Ag2CdVTe4 (#121) (-1.5% [001] uniaxial strain) was studied in PBEsol+SOC, where its net magnetization equals 0.13 Bohr magnetons per atom.
ScAlSi (Cmcm) was studied in r²SCAN, where its enthalpy of formation equals -0.62 eV atom⁻¹.
BaIn2O4 (#141) was studied in HISS+SOC, where its K0 equals 134 GPa.
BaMgZn2Al2 (#164) was studied in WC, where its D(E) averaged from about 0.2 eV below to about 0.2 eV above EF equals 0.429 states/eV per atom.
Within HSE06+BSE, BaHfAs2O8 (#12) is found to have an electron–hole binding energy of the lowest direct excitonic state of 1.203 eV, a spectral position of the lowest-energy bright exciton of 4.959 eV and a refractive index at λ = 589 nm from the Bethe–Salpeter equation of 1.850.
Within evGW@r2SCAN, Na2TiF6 (P-31m) is found to have a computed band gap of 12.06 eV.
Within PBEsol+SOC, CdPtAgAu5 (#71) is found to have a D(E) averaged from about 0.4 eV below to about 0.4 eV above EF of 0.355 states/eV per atom.
Within GGA-PBEsol, MgCdRh2Ge (Cm) is found to have a V/N of 16.9 Å³/atom.